Simulation summary

Crystal & Space group & Case & Theory & Cell parameter a [Å] & Lattice parameter b [Å] & c-axis length [Å] & Density ρ [g/cm^3] & Average distance from each atom to its closest neighbor [Å] & Minimum first-shell coordination distance d$_{min}$ of Ni [Å] \\
\hline
CrNiAs$_2$Se$_6$ & C2 & P = 8 GPa & rev-vdW-DF2 & 6.323 & 10.85 & 5.920 & 6.356 & 2.408 & 2.366 \\